{"formula": "lithium silver tantalum selenide LiAg2TaSe4", "sg": "I-4", "case": "uniaxially strained by -4.5% along [100]", "xc": "PET-OMat-S+D3(BJ) (machine-learned potential)", "average volume per atom [Å^3/atom]": 25.0}